Relaxed structures from a DFT study of randomly placed Ta atoms on Ru sites in Ru (P63/mmc); 12.0 per 100 lattice sites

They can include metastable forms, forms that only their symmetry keeps from distorting, and reference structures, such as a clean host or a free molecule. Many lattices were held, and may come from another functional. Learned potentials proposed many of the starting structures, and made any amorphous part.

A periodic cell (169 Ru and 23 Ta atoms), relaxed in PBEsol with the lattice free:
192
Lattice="5.4271 -9.4018 -8.6223 10.8489 0.0042 8.6145 -5.4264 -9.3921 8.6122" pbc="T T T"
Ta 6.723 -8.638 -5.517
Ru 5.394 -10.995 -5.409
Ru 4.031 -8.633 -5.382
Ru 2.722 -12.537 -3.255
Ru 5.409 -12.548 -3.284
Ru 6.782 -10.208 -3.302
Ru 9.452 -10.233 -3.288
Ru 2.694 -7.816 -3.25
Ru 5.399 -7.795 -3.255
Ru 4.088 -10.178 -3.234
Ta 8.172 -7.916 -3.237
Ru 4.068 -5.485 -3.217
Ru 2.726 -15.666 -1.105
Ru 1.401 -13.349 -1.087
Ru 4.054 -13.326 -1.093
Ru 6.744 -13.337 -1.149
Ru 2.721 -11.024 -1.133
Ru 5.41 -11.015 -1.139
Ru 8.075 -10.986 -1.144
Ta 10.713 -10.989 -1.08
Ru 1.346 -8.569 -1.073
Ru 4.01 -8.597 -1.126
Ru 2.72 -6.271 -1.106
Ru 5.404 -6.221 -1.083
Ta 1.361 -3.911 -1.091
Ru 4.082 -3.927 -1.113
Ta 6.701 -8.643 -0.973
Ru 9.452 -8.576 -1.031
Ta 12.201 -8.554 -0.951
Ru 8.123 -6.235 -1.037
Ta 4.054 -10.23 0.921
Ru -0.024 -17.221 1.039
Ru 2.731 -17.239 1.012
Ru 6.731 -14.896 1.016
Ru 2.722 -12.569 1.025
Ta 8.079 -12.505 1.034
Ru 4.042 -5.47 1.038
Ru 5.405 -3.15 1.005
Ru 1.352 -0.825 1.012
Ru 1.36 -14.921 1.051
Ru 4.07 -14.895 1.065
Ta 10.973 -12.681 1.075
Ru 5.403 -12.573 1.078
Ru 6.77 -10.166 1.131
Ru 12.22 -10.202 1.13
Ru 14.912 -10.171 1.086
Ru 1.338 -10.132 1.098
Ru 9.451 -10.13 1.088
Ru -0.006 -7.839 1.072
Ru 2.671 -7.806 1.058
Ru 5.414 -7.792 1.089
Ru 8.138 -7.801 1.131
Ru 13.591 -7.817 1.113
Ru 1.36 -5.485 1.088
Ru 6.773 -5.466 1.055
Ru 9.505 -5.467 1.09
Ru -0.005 -3.13 1.084
Ru 2.706 -3.124 1.084
Ta 0.025 -12.557 1.185
Ru 10.826 -7.826 1.152
Ru 5.354 -1.573 3.145
Ru 4.099 -18.026 3.168
Ru 2.703 -15.661 3.161
Ru 5.449 -15.695 3.192
Ru 0.002 -15.621 3.215
Ru 8.138 -15.605 3.201
Ru 4.046 -13.299 3.181
Ru 6.812 -13.32 3.222
Ru 9.485 -13.307 3.223
Ru 12.266 -13.327 3.248
Ru 2.664 -10.97 3.233
Ru 5.435 -10.97 3.215
Ru 13.616 -10.983 3.233
Ru -0.013 -10.943 3.248
Ru -1.358 -8.609 3.247
Ru 1.302 -8.619 3.241
Ta 3.987 -8.625 3.203
Ru 6.819 -8.622 3.226
Ru 12.21 -8.564 3.229
Ru -0.013 -6.277 3.224
Ru 2.659 -6.251 3.218
Ru 8.187 -6.254 3.238
Ru 13.574 -6.256 3.244
Ru 10.853 -6.24 3.228
Ru -1.359 -3.931 3.241
Ru 1.347 -3.912 3.187
Ru 4.018 -3.904 3.191
Ru 9.539 -3.921 3.215
Ta 6.844 -3.793 3.214
Ru 2.712 -1.58 3.192
Ru 1.391 -13.352 3.278
Ru -1.376 -13.334 3.26
Ru 8.095 -10.956 3.277
Ta 10.834 -10.912 3.349
Ru 9.479 -8.559 3.272
Ta 5.42 -6.214 3.293
Ta 8.172 -17.201 5.237
Ta 6.779 -0.921 5.206
Ru 1.322 -5.491 5.338
Ru 4.003 -5.48 5.343
Ru 10.855 -3.119 5.34
Ru 5.464 -17.267 5.357
Ru 1.303 -14.875 5.399
Ta 4.087 -14.893 5.365
Ru 6.787 -14.861 5.415
Ru 12.257 -14.894 5.377
Ta 9.569 -14.783 5.418
Ru 10.919 -12.555 5.395
Ru -2.702 -12.495 5.363
Ru 0.004 -12.541 5.363
Ru 2.673 -12.517 5.399
Ta 5.54 -12.528 5.403
Ru 8.192 -12.448 5.393
Ru -1.374 -10.173 5.383
Ru 1.329 -10.166 5.399
Ru 6.802 -10.132 5.416
Ru 9.443 -10.109 5.406
Ru 12.272 -10.115 5.366
Ru -2.7 -7.831 5.387
Ru -0.008 -7.83 5.362
Ru 2.683 -7.802 5.436
Ru 5.429 -7.848 5.398
Ru 8.12 -7.789 5.397
Ru 10.857 -7.808 5.384
Ru -1.35 -5.483 5.387
Ru 6.832 -5.457 5.392
Ru 9.517 -5.472 5.374
Ru 12.216 -5.484 5.355
Ru 5.415 -3.195 5.377
Ru 2.68 -3.139 5.362
Ru 8.202 -3.147 5.419
Ta 4.016 -10.175 5.494
Ta 10.848 -10.916 7.436
Ru 9.513 -18.026 7.523
Ru 10.863 -15.651 7.537
Ru 1.365 -13.302 7.541
Ru -0.021 -10.961 7.516
Ru -2.703 -10.935 7.499
Ru -4.074 -8.617 7.545
Ru -1.363 -8.625 7.509
Ru 1.336 -8.619 7.512
Ru -0.017 -6.285 7.531
Ru 2.66 -6.252 7.528
Ru 10.834 -6.274 7.541
Ta 5.426 -6.246 7.534
Ru 4.009 -3.919 7.461
Ru 6.846 -3.885 7.497
Ru 10.831 -1.537 7.525
Ru 5.431 -15.617 7.585
Ru 8.134 -15.634 7.6
Ru 4.067 -13.3 7.562
Ru 6.827 -13.323 7.6
Ru 9.494 -13.284 7.609
Ru 2.687 -10.97 7.571
Ru 8.103 -10.965 7.574
Ru 5.454 -10.948 7.613
Ru 4.025 -8.622 7.575
Ru 6.811 -8.625 7.563
Ru 9.486 -8.557 7.56
Ru 8.18 -6.265 7.566
Ru 9.489 -3.919 7.563
Ru 8.144 -1.558 7.551
Ru -1.39 -10.164 9.637
Ru -0.048 -7.829 9.618
Ru 6.785 -14.867 9.745
Ru 9.496 -14.897 9.702
Ru 2.728 -12.524 9.673
Ru 5.444 -12.533 9.689
Ru 8.119 -12.503 9.731
Ru 1.346 -10.22 9.668
Ru 4.07 -10.201 9.664
Ru 6.811 -10.168 9.735
Ru 9.469 -10.152 9.716
Ta 2.719 -7.82 9.696
Ru 5.497 -7.844 9.713
Ru 8.152 -7.83 9.695
Ru 4.088 -5.507 9.709
Ru 6.855 -5.53 9.728
Ru 9.511 -5.475 9.689
Ru 8.19 -3.102 9.706
Ru 8.148 -10.958 11.842
Ru 2.782 -10.922 11.779
Ru 5.451 -10.947 11.836
Ru 1.324 -8.618 11.76
Ru 4.144 -8.626 11.837
Ru 5.443 -6.276 11.798
Ru 6.802 -13.297 11.866
Ru 6.815 -8.606 11.87
Ru 8.165 -6.271 11.86
Ru 4.111 -10.183 13.997
Ru 6.801 -10.184 13.997
Ru 5.479 -7.834 14.008

A periodic cell (169 Ru and 23 Ta atoms), relaxed in PBEsol with the lattice free:
192
Lattice="-8.1363 9.3983 -4.2964 -2.7175 4.7048 12.9119 10.8653 9.4121 -0.0019" pbc="T T T"
Ru -1.304 13.335 -3.261
Ru -4.052 13.358 -3.272
Ru 0.044 15.694 -3.279
Ru 2.718 15.665 -3.275
Ru 1.378 17.994 -3.264
Ru -6.796 8.586 -3.225
Ru -5.415 10.995 -3.219
Ta -2.689 10.977 -3.211
Ru -4.057 5.458 -1.156
Ru -6.796 10.184 -1.187
Ta -1.345 14.953 -1.175
Ru -1.339 5.513 -1.068
Ru 1.377 5.467 -1.114
Ru -5.392 7.827 -1.147
Ru 0.033 7.832 -1.111
Ru 2.714 7.834 -1.071
Ru -2.729 7.851 -1.129
Ru -4.084 10.147 -1.103
Ru -1.309 10.157 -1.101
Ru 1.352 10.19 -1.072
Ru 4.02 10.151 -1.072
Ru 6.821 10.168 -1.073
Ru 0.017 12.507 -1.112
Ru 2.73 12.521 -1.067
Ru 8.129 12.527 -1.096
Ru -5.381 12.579 -1.122
Ru -2.707 12.594 -1.1
Ru 5.432 12.596 -1.092
Ru 1.381 14.855 -1.105
Ru 4.063 14.881 -1.115
Ru 2.685 17.195 -1.121
Ru 0.014 17.278 -1.087
Ta -6.83 8.56 0.921
Ta -5.473 11.045 0.95
Ru -1.327 3.922 0.983
Ru -2.719 6.244 0.992
Ru 0.048 6.24 1.028
Ru 5.435 6.301 1.025
Ta -2.675 10.986 1.019
Ta 5.364 10.963 1.02
Ru -6.786 13.317 1.048
Ru -4.052 13.411 1.032
Ru 2.685 15.621 1.046
Ru 0.005 1.594 1.067
Ru 1.359 3.921 1.074
Ru 2.721 6.282 1.056
Ta -1.313 8.498 1.141
Ru -4.074 8.623 1.056
Ru 1.414 8.638 1.056
Ru 4.073 8.579 1.082
Ru 6.794 8.567 1.073
Ru 0.046 10.944 1.076
Ru -8.098 10.984 1.081
Ru 2.687 10.976 1.101
Ta 8.219 10.974 1.14
Ru 1.381 13.308 1.066
Ru 4.018 13.296 1.103
Ru 6.808 13.315 1.094
Ta 5.462 15.537 1.058
Ru -2.723 15.711 1.089
Ru 0.037 15.696 1.1
Ru -1.35 17.986 1.105
Ru 1.341 17.99 1.068
Ta -1.289 13.388 1.192
Ta -1.391 5.525 3.137
Ru 0.006 3.124 3.215
Ru 1.405 5.482 3.162
Ru 4.056 5.512 3.195
Ru -5.471 7.801 3.216
Ru 0.09 7.819 3.229
Ru 2.729 7.846 3.24
Ru -2.792 7.853 3.205
Ru 5.435 7.897 3.202
Ru -4.039 10.195 3.237
Ru 1.33 10.172 3.232
Ru 9.573 10.158 3.231
Ru -8.146 12.539 3.228
Ru 5.448 12.53 3.241
Ru 8.133 12.581 3.235
Ru -4.032 14.939 3.239
Ru 1.333 14.857 3.232
Ru -2.701 17.271 3.249
Ru -0.028 17.259 3.25
Ru -4.104 5.475 3.287
Ru -1.357 10.24 3.26
Ru 4.058 10.176 3.264
Ru 6.749 10.171 3.256
Ru 0.025 12.505 3.256
Ru 2.702 12.522 3.258
Ru -2.679 12.56 3.311
Ta -5.347 12.679 3.322
Ru 4.059 14.847 3.266
Ru -1.349 14.944 3.28
Ta 2.623 17.116 3.33
Ru 1.364 19.614 3.286
Ta -6.782 10.182 3.431
Ta -1.344 8.648 5.302
Ru -1.323 3.92 5.419
Ru -2.764 6.225 5.438
Ru 2.762 6.297 5.377
Ta -4.194 8.645 5.434
Ru 4.101 8.649 5.387
Ru 1.407 8.653 5.409
Ru -2.708 11.02 5.403
Ru 0.028 11 5.429
Ru 2.718 10.97 5.367
Ru 5.402 10.994 5.38
Ta 8.162 10.978 5.362
Ru -9.477 13.289 5.392
Ru -6.808 13.333 5.415
Ru -1.34 13.344 5.381
Ru 1.347 13.336 5.369
Ru 4.082 13.313 5.368
Ru 6.765 13.34 5.419
Ru 5.41 15.645 5.363
Ru -5.4 15.664 5.428
Ru -2.703 15.705 5.402
Ru 0.011 15.691 5.391
Ru -4.018 18.049 5.396
Ru -1.347 18.021 5.417
Ru 1.309 18.043 5.435
Ru 0.004 20.377 5.363
Ta 0.087 6.174 5.489
Ru -8.179 10.981 5.469
Ru -5.437 11.02 5.48
Ru -4.041 13.364 5.464
Ru 2.696 15.634 5.482
Ru 4.027 18.01 5.467
Ru -2.683 7.832 7.531
Ru 0.022 7.871 7.548
Ru 2.757 7.859 7.504
Ru 1.338 10.201 7.505
Ru -0.029 12.54 7.532
Ru 5.466 12.535 7.525
Ta 2.721 12.555 7.543
Ru -6.753 14.902 7.52
Ru -4.038 14.904 7.543
Ru -1.352 14.903 7.531
Ru 1.312 14.908 7.534
Ru 4.101 14.904 7.536
Ru 6.772 14.899 7.545
Ru 2.686 17.245 7.538
Ru -5.422 17.255 7.519
Ru -2.693 17.256 7.539
Ru -1.342 19.571 7.52
Ru -0.015 21.916 7.526
Ru -1.372 5.478 7.583
Ru 1.399 5.543 7.592
Ru -5.485 7.793 7.585
Ru -6.791 10.177 7.558
Ru -4.048 10.239 7.584
Ru -1.357 10.183 7.553
Ru 4.098 10.193 7.557
Ru 6.772 10.179 7.561
Ru -8.124 12.52 7.559
Ru -2.697 12.55 7.554
Ru -5.422 12.578 7.55
Ru 8.144 12.564 7.574
Ru -0.016 17.228 7.555
Ru 1.353 19.595 7.57
Ta -4.072 8.618 9.644
Ru -6.785 13.312 9.61
Ru -2.729 6.237 9.679
Ru 0.004 6.259 9.651
Ta 1.365 8.634 9.695
Ru -1.36 8.653 9.694
Ru -8.147 10.951 9.677
Ru -5.453 10.999 9.672
Ru -2.671 11 9.697
Ru -0.014 11.002 9.676
Ru 2.759 10.985 9.726
Ru 5.428 10.979 9.678
Ru -4.064 13.283 9.704
Ru -1.346 13.347 9.671
Ru 1.338 13.292 9.704
Ru 4.108 13.29 9.695
Ru 6.787 13.33 9.675
Ru 5.454 15.639 9.705
Ru -2.669 15.692 9.657
Ru -0.032 15.687 9.676
Ta 2.708 15.65 9.726
Ru -1.347 18.016 9.696
Ru 1.324 18.038 9.67
Ru 4.052 18.04 9.677
Ta -1.352 5.482 11.821
Ru -2.684 7.869 11.847
Ru 1.347 10.224 11.84
Ru 4.084 10.199 11.846
Ru 5.434 12.55 11.826
Ru 2.723 12.571 11.802
Ru 6.779 14.872 11.797
Ru 0.004 7.877 11.878

A periodic cell (169 Ru and 23 Ta atoms), relaxed in PBEsol with the lattice free:
192
Lattice="1.3567 -2.3547 12.9147 -12.2088 -7.0568 0.0013 6.7823 -11.7598 -4.3021" pbc="T T T"
Ru -5.366 -17.258 -3.277
Ru -4.052 -14.905 -3.283
Ta 0.032 -12.629 -3.264
Ru 4.076 -10.167 -3.305
Ru -2.711 -17.279 -3.212
Ru -1.355 -14.956 -3.202
Ru 1.353 -14.944 -3.208
Ru 2.752 -12.528 -3.182
Ru 5.455 -12.549 -3.235
Ta 5.47 -10.97 -1.151
Ru -4.014 -18.056 -1.077
Ru -2.681 -15.717 -1.07
Ru -0.013 -15.692 -1.096
Ta -5.368 -15.562 -1.064
Ru 4.095 -13.372 -1.122
Ru -6.802 -13.279 -1.064
Ru -4.055 -13.306 -1.091
Ru -1.38 -13.347 -1.055
Ru -5.459 -10.97 -1.098
Ru -2.729 -10.961 -1.069
Ta 2.605 -11 -1.073
Ru -4.091 -8.59 -1.108
Ru 4.047 -8.599 -1.076
Ru -2.713 -6.263 -1.065
Ru 1.361 -3.912 -1.066
Ru 1.334 -13.39 -1.023
Ru -0.024 -10.974 -1.029
Ru -8.138 -10.938 -1.05
Ru -6.786 -8.621 -1.043
Ru -1.379 -8.609 -1.022
Ru 1.363 -8.588 -0.993
Ru 2.677 -6.26 -1.036
Ru -0.009 -6.211 -1.045
Ru -0.034 -12.557 1.026
Ru -4.104 -5.5 1.044
Ru -2.713 -17.266 1.084
Ru -5.393 -17.244 1.108
Ru 1.329 -14.956 1.075
Ru -6.804 -14.932 1.143
Ru -4.038 -14.918 1.107
Ru -1.35 -14.914 1.069
Ta -5.456 -12.622 1.082
Ru -2.683 -12.57 1.109
Ru -8.173 -12.503 1.064
Ru 2.671 -12.526 1.079
Ru -9.494 -10.173 1.07
Ru -6.813 -10.164 1.087
Ru -1.343 -10.189 1.082
Ru 1.359 -10.172 1.141
Ru 4.057 -10.162 1.121
Ta -4.051 -10.137 1.075
Ru -10.834 -7.818 1.062
Ru -8.131 -7.842 1.078
Ru -5.463 -7.815 1.08
Ru -2.706 -7.837 1.067
Ru -0.034 -7.797 1.066
Ru 2.753 -7.824 1.072
Ru -6.783 -5.497 1.07
Ru -1.333 -5.466 1.079
Ru 1.358 -5.497 1.092
Ru -2.719 -3.18 1.073
Ru 0.013 -3.132 1.076
Ta 5.369 -12.558 1.206
Ta 1.361 -13.324 3.139
Ta -2.705 -6.231 3.12
Ru -4.063 -18.057 3.213
Ru -1.349 -18.065 3.188
Ru -5.406 -15.66 3.219
Ru -2.717 -15.687 3.205
Ru -0.036 -15.717 3.195
Ru 2.67 -15.735 3.223
Ru -4.06 -13.355 3.248
Ru -1.383 -13.342 3.244
Ru -8.111 -10.953 3.205
Ru -2.718 -10.963 3.241
Ru -0.048 -10.975 3.208
Ru 2.74 -10.96 3.233
Ru -1.394 -8.656 3.225
Ru -9.486 -8.614 3.231
Ru -6.767 -8.634 3.227
Ru -4.106 -8.619 3.247
Ta 1.335 -8.591 3.235
Ru -8.127 -6.282 3.228
Ru -5.463 -6.288 3.242
Ru 0.04 -6.223 3.23
Ru 2.725 -6.235 3.225
Ru -4.098 -3.923 3.216
Ru -1.357 -3.875 3.215
Ru 1.413 -3.938 3.164
Ru 0.062 -1.558 3.181
Ru -6.799 -13.328 3.283
Ru 4.086 -13.303 3.281
Ru 6.837 -13.306 3.284
Ru -5.457 -10.959 3.263
Ru 5.443 -10.957 3.266
Ru 4.091 -8.622 3.256
Ta 0.121 -3.213 5.243
Ru -1.377 -14.884 5.318
Ru -5.413 -12.535 5.332
Ru 4.084 -10.168 5.337
Ru -2.782 -3.16 5.334
Ru -4.036 -19.613 5.401
Ta -2.698 -17.255 5.357
Ru 0.014 -17.312 5.358
Ru -5.425 -17.241 5.371
Ru -6.764 -14.921 5.367
Ru -4.085 -14.889 5.404
Ru 4.077 -14.896 5.375
Ru 5.438 -12.562 5.386
Ru -8.155 -12.502 5.358
Ru -2.739 -12.52 5.376
Ru -0.004 -12.521 5.352
Ru 2.731 -12.534 5.361
Ru -9.434 -10.176 5.379
Ru -6.777 -10.199 5.416
Ru -4.097 -10.218 5.374
Ru -1.364 -10.21 5.36
Ru 1.362 -10.188 5.369
Ru -8.144 -7.86 5.367
Ru -10.806 -7.824 5.353
Ru -5.476 -7.833 5.395
Ru 0.008 -7.802 5.386
Ru 2.751 -7.823 5.398
Ru -6.784 -5.501 5.357
Ru -4.098 -5.498 5.383
Ru -1.342 -5.504 5.385
Ru 1.372 -5.525 5.378
Ta 1.336 -14.941 5.52
Ta -2.73 -7.882 5.482
Ta -1.393 -13.366 7.446
Ta -6.793 -13.299 7.444
Ru -1.349 -18.089 7.544
Ru -0.048 -15.784 7.545
Ru -5.398 -15.701 7.488
Ru -4.083 -13.351 7.541
Ru 1.326 -13.345 7.537
Ru 4.083 -13.346 7.549
Ru 6.808 -13.3 7.535
Ru -5.422 -10.956 7.543
Ta 2.741 -11.017 7.452
Ru 5.447 -10.969 7.484
Ru -8.137 -10.929 7.546
Ru -2.724 -10.933 7.524
Ru -0.051 -10.935 7.508
Ru -9.507 -8.619 7.531
Ru -6.783 -8.64 7.529
Ru 1.357 -8.584 7.48
Ru 4.052 -8.611 7.523
Ru -5.43 -6.29 7.532
Ru -2.727 -6.278 7.543
Ru 0.021 -6.25 7.519
Ta -1.386 -3.825 7.496
Ru -4.07 -18.039 7.562
Ru 2.725 -15.783 7.551
Ru -2.747 -15.698 7.567
Ru -4.115 -8.648 7.573
Ru -1.347 -8.633 7.586
Ru 2.683 -6.27 7.554
Ru 1.398 -3.936 7.553
Ru -5.421 -17.286 9.663
Ru -4.05 -14.897 9.699
Ru -1.39 -14.906 9.708
Ru -8.156 -12.513 9.709
Ru -5.425 -12.527 9.688
Ru -2.746 -12.516 9.724
Ru 2.769 -12.513 9.702
Ru -9.482 -10.179 9.702
Ru -6.771 -10.216 9.694
Ru -4.095 -10.218 9.69
Ru -1.401 -10.186 9.693
Ru 4.091 -10.228 9.729
Ru -8.136 -7.89 9.683
Ru -2.741 -7.894 9.678
Ru -5.454 -7.849 9.698
Ru -0.025 -7.819 9.697
Ru 2.712 -7.78 9.683
Ru -4.125 -5.553 9.683
Ta -1.38 -5.576 9.724
Ru 1.381 -5.467 9.692
Ru 0.056 -3.125 9.695
Ta -6.781 -14.942 9.762
Ta -0.012 -12.506 9.766
Ta 1.382 -10.04 9.785
Ru -9.474 -8.643 11.804
Ru -6.783 -8.648 11.84
Ru -4.093 -8.646 11.834
Ru -5.429 -6.291 11.829
Ru -2.736 -6.32 11.846
Ru 1.417 -3.935 11.833
Ru -8.122 -10.962 11.862
Ru 0.04 -6.265 11.878
Ta -1.339 -3.878 11.927
